DFT (r2SCAN) predicts that CuAgC (copper silver carbide) (P-3) has a heat of formation of 0.05 eV per atom.

r²SCAN+rVV10 predicts that Pt2VO7 (platinum vanadium oxide) (P-1) (treated as non-magnetic) has a heat of formation of -1.22 eV per atom.

DFT (r2SCAN) predicts that MgSc2NbO5N (P1) has a heat of formation of -3.02 eV per atom.

r²SCAN+rVV10 predicts that LaCo2As3 (lanthanum cobalt arsenide) (Pmmn) has a heat of formation of -0.67 eV per atom.

DFT (r2SCAN) predicts that Hf3Sb (hafnium antimonide) (Pm-3n) has a heat of formation of -0.29 eV per atom.

r²SCAN+rVV10 gives Mg2Fe2Se5 (magnesium iron selenide) (C2/m) a heat of formation of -0.55 eV per atom.

DFT (r2SCAN) gives Ba2Ir2S5 (barium iridium sulfide) (P-1) a heat of formation of -1.27 eV per atom.

DFT (r2SCAN) predicts that ScTi4N5 (scandium titanium nitride) (C2/m) has a heat of formation of -1.92 eV per atom.

DFT (r2SCAN) gives Mg4SnB2 (magnesium tin boride) (R3m) a heat of formation of -0.12 eV per atom.

DFT (r2SCAN) gives SrNi4BeSi3 (Cmcm) a heat of formation of -0.54 eV per atom.

DFT (r2SCAN) gives CrRu4Ga2Al intermetallic (R-3m) a heat of formation of -0.35 eV per atom.

r²SCAN+rVV10 gives AuSbO2 (P21/c) a heat of formation of -1.09 eV per atom.

DFT (r2SCAN) gives SrRu2O6 (strontium ruthenium oxide) (Pnma) a heat of formation of -1.65 eV per atom.

r²SCAN+rVV10 gives barium dichloride (P63/mmc) a heat of formation of -2.94 eV per atom. In experiments on BaCl2 (Pnma), the formation enthalpy is -205.28 kcal/mol (291 K).

DFT (r2SCAN) gives Sr3RuO5 (strontium ruthenium oxide) (Pcca) a heat of formation of -2.48 eV per atom.

DFT (r2SCAN) predicts that Pt2Au2ZrO5 (Pmn21) has a heat of formation of -1.27 eV per atom.